{"compound": "monoclinic rhodium telluride (Rh3Te2)", "space_group": "No. 11", "method": "r²SCAN", "imaginary dielectric function ε2 (interband only) at 3 eV": 11, "imaginary dielectric function ε2 (interband only) at 5 eV": 5.2}
{"compound": "La3N2S", "space_group": "P-3m1", "method": "r²SCAN", "imaginary dielectric function ε2 (interband only) at 3 eV": 3.7, "imaginary dielectric function ε2 (interband only) at 5 eV": 7.2}
{"compound": "hexagonal La-Pt-In compound La3Pt2In3", "space_group": "No. 189", "method": "r²SCAN", "imaginary dielectric function ε2 (interband only) at 0.5 eV": 69, "imaginary dielectric function ε2 (interband only) at 0.75 eV": 50, "imaginary dielectric function ε2 (interband only) at 1 eV": 39, "imaginary dielectric function ε2 (interband only) at 1.25 eV": 36, "imaginary dielectric function ε2 (interband only) at 1.5 eV": 29, "imaginary dielectric function ε2 (interband only) at 2 eV": 13}
{"compound": "tetragonal Ir-Au-Zn compound IrAuZn", "space_group": "No. 129", "method": "r²SCAN", "imaginary dielectric function ε2 (interband only) at 0.5 eV": 45, "imaginary dielectric function ε2 (interband only) at 0.75 eV": 33, "imaginary dielectric function ε2 (interband only) at 1 eV": 43, "imaginary dielectric function ε2 (interband only) at 1.25 eV": 31, "imaginary dielectric function ε2 (interband only) at 1.5 eV": 36, "imaginary dielectric function ε2 (interband only) at 2 eV": 26}